DFT results

magnesium at a coherent Σ3 (111)[1-10] twin boundary in face-centered cubic rhodium (substituting for Rh, 1.33 solute atoms per nm²) was studied in r2SCAN + Landauer transport (remark: this method missed its lab check on pure metals' clean boundaries; may not be converged), where its ΔγGB (specific resistance change from the clean GB) equals 0.0788 fΩ m², its ASR (area-specific resistance) equals 0.152 fΩ m², its average reflection probability R equals 25.2 % and its Landauer–Büttiker conductance per unit area equals 1.654 ×10¹⁵ S/m². Within RPBE//rev-vdW-DF2, Mo(PhMe) adsorbed on Mo(110) precovered with 9.1 O per nm² (1.75 nm² cell) (remark: the same calculation in rev-vdW-DF2 missed its lab check on clean surfaces) is found to have a ΔEf (vs. Mo(s), CH4(g), H2(g)) of 8.22 eV. defect complex of N_O and H near the interface of amorphous Al2O3 on amorphous InGaZn4O7 (0.3 Å into the amorphous Al2O3 from interface 1) was studied in HSE06 (remark: one site in one model; includes a wider rearrangement of the stack; not checked against measurements), where its ΔE_pass relative to H2 molecules, EF at mid-gap of a-InGaZn4O7 (negative = exothermic) equals -2.21 eV. The etch step (*O)3Si(OH) + HF(g) + NH3(g) → (*O)3SiF + H2O(g) + NH3(g) (HF replacing OH, with NH3 as the proton's relay) on a-SiO2 with 2.1 OSiMe3/nm² and 2.1 OH/nm² (at the Si that starts bonded to O at 1.60, O at 1.61, O at 1.62 and O at 1.65 Å, whose 1.62 Å bond breaks, 1.45 nm² cell) was studied in transition-state theory on r2SCAN+rVV10 (remark: this method missed its lab check on barriers; a proton is already shared or passed in the adsorbed state; one patch of a glass that a learned potential made; one site of one small amorphous model; the products lie above the transition state), where its log₁₀[k(25 °C)/s⁻¹] for reaction from the adsorbed complex equals -5.0, its log₁₀[k(250 °C)/s⁻¹] for reaction from the adsorbed complex equals 2.6 and its log₁₀[k(600 °C)/s⁻¹] for reaction from the adsorbed complex equals 6.7. Within HSE06+D3(BJ)//r2SCAN+rVV10, a single Cu atom adsorbed on the H-passivated Ge(100)-2×1 surface with one H per dimer atom (remark: the same calculation in r2SCAN+rVV10 missed its lab check on metal adatoms; the adatom is metastable, as it's lower once it enters or rearranges the surface) is found to have an adatom adsorption energy, E_ads = E(slab+atom) − E(slab) − E(atom) of -1.584 eV. aqueous Ge-O scission with OH⁻ as the etching species (Ge(OGeH3)(OH)2-OGeH3 cluster for GeO2) (3 further explicit waters, etchant at 1 mol/L, associative path) was studied in PBE0-D3(BJ)/SMD//B3LYP-D4 (remark: this method missed its lab check), where its Gibbs energy of activation at 25 °C taken as the largest increase from the reactants or any preceding minimum equals 36.6 kJ mol⁻¹ and its log10 of the Eyring rate constant per bond (s⁻¹) at 25 °C and 1 M etchant equals 6.4. Within TASK, V_Al near the interfaces of SiO2 on polar-terminated Al0.25Ga0.75N (3.9 Å into the Al0.25Ga0.75N from interface 2, the N face, (000-1), of Al0.25Ga0.75N against SiO2, at a site bonded to 4 N) (remark: one site in one model; the defect moves or rebonds away from this site; not converged with the cell's size; the same calculation in HSE06 missed its lab check) is found to have a disproportionation energy U_eff for 2 D^q → D^(q+1) + D^(q−1), q = +3 of 1.27 eV. Within ωB97X-D3(BJ), the gas-phase abstraction by CH3 from Ir(EtCp)(CO)2, giving Ir(cyclo[C(CHCH3)CHCHCHCH])(CO)2 and CH4 is found to have an activation entropy ΔS‡ at 298 K and 1 bar for the doublet pathway from isolated reactants of -141.5 J/(mol K) and a ZPE correction to the doublet barrier height measured from the isolated reactants of -2.8 kJ mol⁻¹. Ge_1 on clean GaN(10-10) was studied in transition-state theory on HSE06//r2SCAN+rVV10 with r2SCAN+rVV10's prefactor (remark: the same calculation in r2SCAN+rVV10 missed its lab check on barriers; the adatom is metastable, as it's lower once it enters or rearranges the surface; assumes that the spin changes freely along the path; the prefactor is assumed, and may be tenfold off), where its Γ_hop per path in the second easiest direction at 25 °C equals 1.5e-18 s⁻¹, its Γ_hop per path in the second easiest direction at 100 °C equals 2e-12 s⁻¹, its Γ_hop per path in the second easiest direction at 250 °C equals 1.9e-05 s⁻¹ and its Γ_hop per path in the second easiest direction at 400 °C equals 0.14 s⁻¹. Rh_1 on Au(111) was studied in r2SCAN+rVV10 (remark: functionals disagree on its spin), where its shortest adatom–Au bond length at the saddle point of the hop with the lowest activation energy equals 2.56 Å, its adatom height at the transition state of the easiest hop, relative to the clean surface's outermost atom equals 1.84 Å, its atoms-in-molecules (AIM) charge at the saddle point of the minimum-barrier hop equals 0.20 e and its Hirshfeld spin moment (absolute value) of the diffusing adatom at the top of the lowest hopping barrier equals 1.25 Bohr magnetons. Within RPBE, an isolated Pd adatom at the A step of stepped Ir(111) (square microfacet) (remark: the same calculation in r2SCAN+rVV10 missed its lab check on barriers) is found to have an upper-terrace surface diffusion activation energy, hop mechanism of 0.172 eV, a diffusion barrier for hopping along the lower step edge of 0.577 eV, a descent saddle-point energy for the hop mechanism, relative to the upper-edge adsorption site of 0.378 eV and an Ehrlich–Schwoebel barrier for hopping (step-descent saddle energy minus terrace saddle energy) of 0.095 eV. Within r2SCAN, a regular Si–Si bond with a single additional H atom, near the SiO2/unstrained Si0.25Ge0.75(001) interface (0.7 Å into the Si0.25Ge0.75 from interface 2) (remark: one site in one model; the passivant doesn't stay bonded at the defect; the defect moves or rebonds away from this site; its rebonding leaves an atom further out short of a bond; not checked against measurements) is found to have a H binding energy, interstitial reference 8.6 Å into the Si0.25Ge0.75 (positive = bound), EF at the Si0.25Ge0.75 midgap of 0.47 eV and a dissociation energy to interstitial H 8.6 Å inside the Si0.25Ge0.75, Fermi level at the bottom of the Si0.25Ge0.75 conduction band of 0.47 eV. Within DD-r2SCAN, Pd on Al's site in wurtzite AlN (space group P63mc) (net spin 2 μB at charge +1 and 3 μB at charge 0) (remark: such values missed their lab check) is found to have a vertical transition energy for radiative electron capture, initial charge state +1 of 4.47 eV, a vertical electron photoionization energy of the defect in charge state 0 of 5.82 eV, a classical (Franck-Condon) emission energy for radiative hole capture at charge 0 of 0.83 eV and a vertical photoionization energy for hole emission from charge state +1 of 2.18 eV. The Co-N pair (Co on Al's site and interstitial N) in aluminium (space group No. 225) (108-site supercell, 1.96 Å apart, sharing no host neighbours, N beside 3 Al) was studied in PBEsol on rescaled r2SCAN geometries (remark: not checked against measurements), where its Eb (positive if bound) equals -0.460 eV. Within RPBE ΔSCF on r2SCAN+rVV10 geometries, a C atom (in C2H6N; bonded to 3 H and N; one of 2 alike) of reacted Sn(NMe2)4 (split into C6H18N3Sn (on Ta) and C2H6N (on Ta)) on TaN(100) (cubic, clean, distorted) (coverage 0.65 per nm²) (remark: not checked against measurements; the thin slab distorts; the surface is metastable, as it has a lower form; the slab is probably too thin, so it may be 0.4 eV off; other products may be lower) is found to have a vacuum-referenced C 1s binding-energy shift (using the adsorbate-free surface work function) relative to C bonded to 3 H and N in gaseous Sn(NMe2)4 of -1.77 eV. Within LDA, rock salt-type Al0.67Sc0.33N:Mg,Si (4.17% Mg, 4.17% Si, relative to all cations) (stress-free, one quasi-random Al28Sc16Si2Mg2N48 cell) (remark: not checked against measurements) is found to have a lattice parameter a of 4.179 Å.